Calculated properties

Compound  Symmetry  System  Theory  Remark  Result  lab value
ordered Mg0.75Zn0.25O  P4/mmm, no. 123  -  LDA (VWN)  doubtful: it includes the strain energy of another functional's geometry  total-energy difference E − E_R-3m -2.58 meV atom⁻¹  -
ordered PtSi0.25Ge0.75  Pm, no. 6  -  PET-OMat-S (machine-learned potential)  -  lowest zone-center optical phonon frequency (negative if imaginary) 13.80 cm^-1  -
Eu2PdIn8  P4/mmm, no. 123  -  PBE+U  -  formation energy from the elements -0.4 eV atom⁻¹  -
VHI  P63/mmc  -  DFT-LDA  -  DOS near EF (about ±0.2 eV) 1.065 states/eV per atom; spin polarization near EF 99.92 %; maximum local spin moment 2.498 μB  -
FeTaP2I2  P-6m2, no. 187  ε_biax = +1.6% in the (0001) plane, all other strains zero  PBE+D3(BJ)  -  DOS near EF (about ±0.2 eV) 0.673 states/eV per atom; spin polarization near EF -39.96 %; maximum local spin moment 1.497 μB; avg. in-plane stress (+ = tension) 2.037 GPa  -
WAs  I41md, no. 109  -  rev-vdW-DF2  -  formation energy from the elements 0.2 eV atom⁻¹  -
MnZn  Pm-3m, no. 221  under biaxial strain of +1% in the (110) plane  DFT (PBE)  -  DOS near EF (about ±0.2 eV) 0.498 states/eV per atom; mean carrier speed at the Fermi energy 2.886 10⁵ m/s; spin polarization near EF -45.03 %; maximum local spin moment 2.748 μB  unstrained Mn0.50Zn0.50 (alloy, β1, CsCl type, Pm-3m): ordered moment = 3.4 μB (for Mn, canted, total Mn moment, neutron diffraction)
Y2GeSnO7  Cm, no. 8  ε_biax = -2.25% in the (010) plane, all other strains zero  optB88-vdW  doubtful  hole effective mass (harmonic mean over directions) 3.089 m0  -
ScPb2BiO6  Amm2, no. 38  -  SevenNet-0 (machine-learned potential)  -  formation energy from the elements -1.6 eV atom⁻¹  -
CoCu2Au3In6  P2/m  -  DFT (PBE)  -  formation energy from the elements 0.0 eV atom⁻¹  -
Zn2Sn3O8  P63mc, no. 186  under biaxial strain of -3% in the (0001) plane  DFT (PBEsol)  -  volume 12 Å^3/atom  -
Cd2V2O7  Fd-3m  -  DFT (PBEsol)  -  Poisson's ratio νH in the Hill approximation 0.293; longitudinal wave velocity of the polycrystalline aggregate 7.200 km s⁻¹; polycrystalline shear wave velocity 3.893 km s⁻¹; Debye temperature from elastic constants 579.7 K  -
Sn4SSeTe6  Pm, no. 6  -  DFT (PBE)  doubtful: it includes the strain energy of another functional's geometry  formation energy from the elements -0.1 eV atom⁻¹  -
yttrium monoaluminate (YAlO3)  R32, no. 155  -  r2SCAN meta-GGA  -  calculated minimum direct band gap 4.942 eV  -
tetragonal monostrontium ruthenate  I4/mcm, no. 140  -  RPBE  -  total magnetic moment per atom 0.4 μB per atom  SrRuO3 (orthorhombic): saturation moment per atom = 0.28 μB (low temperature)
AgZr2  I4/mmm  -  DFT (PBE)  -  calculated bandgap 0.0 eV  -
Sb2SeTe2  -  2D form, +2% uniaxial strain along the shortest lattice vector  HSE06@PBE  -  IP 5.3 eV  -
indium orthotantalate (InTaO4)  Cmmm, no. 65  -  DFT (PBE)  -  d_max from In to its first coordination shell 2.272 Å  -
Cs3LuH3Br3  R3m, no. 160  at a pressure of 1 GPa  DFT (PBEsol)  -  hole effective mass (harmonic mean over directions) 1.666 m0  -
CSiO4  P-3m1, no. 164  -  DFT (PBEsol)  -  volume 14 Å^3/atom  -
CsScCl4  R-3m, no. 166  -  SevenNet-l3i5 (machine-learned potential)  -  lowest zone-center optical phonon frequency (negative if imaginary) -59.11 cm^-1  -
Ga3PAs2  P3m1, no. 156  under biaxial strain of +1.5% in the (0001) plane  GFN1-xTB (tight binding)  -  volume 24 Å^3/atom  -
Au2Cu3NiSn2  Pm, no. 6  -  DFT (PBE)  -  shortest Cu nearest-neighbour distance 2.666 Å; d_max from Cu to its first coordination shell 3.161 Å  -
Ru2PdNiSi4  Pm  -  MACE-MPA-0 (machine-learned potential)  -  volume 14 Å^3/atom  -
marcasite-type FeSe2  Pnnm  +1% biaxial strain in the (010) plane  B3LYP  -  calculated minimum direct band gap 2.434 eV  -
In4Ga2Sb3As3  P-4m2, no. 115  +3% [110] uniaxial strain  DFT (PBE)  -  a 4.477 Å; lattice parameter c 18.71 Å; density ρ 5.268 g cm⁻³; mean distance to the closest neighbouring atom 2.681 Å; shortest Sb nearest-neighbour distance 2.701 Å; d_max from Sb to its first coordination shell 2.836 Å  -
ordered CdS0.6Se0.4  R3m, no. 160  -  DFT (PBEsol)  -  volume 26 Å^3/atom  -
Ti3MoS8  P-6m2, no. 187  +0.8% [11-20] uniaxial strain  DFT (PBE)  doubtful  DOS near EF (about ±0.4 eV) 0.264 states/eV per atom  -
Bi5SbSe4Te5  Cm, no. 8  -  SevenNet-l3i5+D3(BJ) (machine-learned potential)  -  Hill shear modulus 15.47 GPa; Young's modulus E in the Hill approximation 40.33 GPa  -
ordered ZnS0.75Te0.25  Cm, no. 8  under biaxial strain of -2% in the (001) plane  HSE06@PBE  -  calculated minimum direct band gap 1.694 eV  -
ThNi2P2  P4/nmm  +1.5% biaxial strain in the (100) plane  SevenNet-l3i5 (machine-learned potential)  -  volume 15 Å^3/atom  -
SiGe3  P-4m2  +3.6% biaxial strain in the (001) plane  r2SCAN meta-GGA  -  lowest zone-center optical phonon frequency (negative if imaginary) 97.70 cm^-1  -